First-principles data

Rh₁₂Si₅ in I4/m, no. 87 | r2SCAN | rhodium 4d density of states at the Fermi energy per eV per rhodium atom 1.04 | silicon 3p density of states at the Fermi energy per eV per silicon atom 0.14
PdBa₃Te₂O₉ in P3̄m1, no. 164 | r2SCAN | barium 5d density of states at the Fermi energy per eV per barium atom 0.001 | palladium 4d density of states at the Fermi energy per eV per palladium atom 0.19 | tellurium 5s density of states at the Fermi energy per eV per tellurium atom 0.024 | tellurium 5p density of states at the Fermi energy per eV per tellurium atom 0.019 | oxygen 2p density of states at the Fermi energy per eV per oxygen atom 0.014
SnFe₂P in Pmmn, no. 59 | r2SCAN | iron 3d density of states at the Fermi energy per eV per iron atom 0.67 | tin 5s density of states at the Fermi energy per eV per tin atom 0.041 | tin 5p density of states at the Fermi energy per eV per tin atom 0.20 | phosphorus 3p density of states at the Fermi energy per eV per phosphorus atom 0.17
PbPu₃ in Pm3̄m, no. 221 | r2SCAN | plutonium 6d density of states at the Fermi energy per eV per plutonium atom 0.27 | plutonium 5f density of states at the Fermi energy per eV per plutonium atom 2.73 | lead 6s density of states at the Fermi energy per eV per lead atom 0.007 | lead 6p density of states at the Fermi energy per eV per lead atom 0.11
Hf₆CoN₄ in Cmcm, no. 63 | r2SCAN | cobalt 3d density of states at the Fermi energy per eV per cobalt atom 0.56 | hafnium 5d density of states at the Fermi energy per eV per hafnium atom 0.40 | nitrogen 2p density of states at the Fermi energy per eV per nitrogen atom 0.081
ErNi4Au in F-43m | r2SCAN | erbium 5d density of states at the Fermi energy per eV per erbium atom 0.46 | nickel 3d density of states at the Fermi energy per eV per nickel atom 0.99 | gold 5d density of states at the Fermi energy per eV per gold atom 0.087
GaPd₁₂La₃ in P4/mmm, no. 123 | r2SCAN | lanthanum 5d density of states at the Fermi energy per eV per lanthanum atom 0.40 | lanthanum 4f density of states at the Fermi energy per eV per lanthanum atom 0.033 | palladium 4d density of states at the Fermi energy per eV per palladium atom 0.19 | gallium 4s density of states at the Fermi energy per eV per gallium atom 0.12 | gallium 4p density of states at the Fermi energy per eV per gallium atom 0.14
Zr6FeGa2 in P-62m | r2SCAN | zirconium 4d density of states at the Fermi energy per eV per zirconium atom 1.03 | iron 3d density of states at the Fermi energy per eV per iron atom 0.78 | gallium 4s density of states at the Fermi energy per eV per gallium atom 0.020 | gallium 4p density of states at the Fermi energy per eV per gallium atom 0.31
GaIn₄Ag₃Sr₂ in P4̄m2, no. 115 | r2SCAN | strontium 4d density of states at the Fermi energy per eV per strontium atom 0.47 | silver 4d density of states at the Fermi energy per eV per silver atom 0.060 | indium 5s density of states at the Fermi energy per eV per indium atom 0.049 | indium 5p density of states at the Fermi energy per eV per indium atom 0.53 | gallium 4s density of states at the Fermi energy per eV per gallium atom 0.044 | gallium 4p density of states at the Fermi energy per eV per gallium atom 0.33
Ir₂RuMg₈ in Immm, no. 71 | r2SCAN | ruthenium 4d density of states at the Fermi energy per eV per ruthenium atom 0.68 | iridium 5d density of states at the Fermi energy per eV per iridium atom 0.35
Sc2ZnIn3 in Fmmm | r2SCAN | scandium 3d density of states at the Fermi energy per eV per scandium atom 0.90 | zinc 3d density of states at the Fermi energy per eV per zinc atom 0.011 | indium 5s density of states at the Fermi energy per eV per indium atom 0.023 | indium 5p density of states at the Fermi energy per eV per indium atom 0.21
Na₃SrO₈ in Fmmm, no. 69 | r2SCAN | strontium 4d density of states at the Fermi energy per eV per strontium atom 0.074 | oxygen 2p density of states at the Fermi energy per eV per oxygen atom 0.77